With GGA-PBEsol, we obtain for Cu2 Pt2 Ti1 (space group I4/mmm) a DOS near E$_F$ (about ±0.2 eV) of 0.668 states/eV per atom. Calculations on Se2 Te2 Ti1 Zr1 (space group P3m1) (-1% uniaxial strain along [11-20]) with OFR2 yield a DOS near E$_F$ (about ±0.2 eV) of 0.310 states/eV per atom. With GGA-PBEsol, we obtain for Ga2 Ru3 Ta1 (space group P4/mmm) (remark: doubtful) a DOS near E$_F$ (about ±0.2 eV) of 0.355 states/eV per atom. Calculations on Rh1 Sn1 (space group P6$_3$/mmc) with SG4 yield a DOS near E$_F$ (about ±0.2 eV) of 0.375 states/eV per atom and an average v$_F$ of 7.775 10⁵ m/s. Calculations on Ag1 Cu1 Ga2 La1 (space group I$\bar{4}$m2) with HSE yield a DOS near E$_F$ (about ±0.2 eV) of 0.430 states/eV per atom. Calculations on Ag1 Mg2 Sc3 (space group P4/mmm) with PBEsol+SOC yield a DOS near E$_F$ (about ±0.2 eV) of 1.083 states/eV per atom. With r2SCAN+SOC, we obtain for Hf4AlPC2 (space group P-6m2) a DOS near E$_F$ (about ±0.2 eV) of 0.360 states/eV per atom. Calculations on Ca1 Co2 Zr1 (space group P4/mmm) with vdW-DF-cx (remark: doubtful) yield a DOS near E$_F$ (about ±0.2 eV) of 0.663 states/eV per atom and an average v$_F$ of 2.879 10⁵ m/s.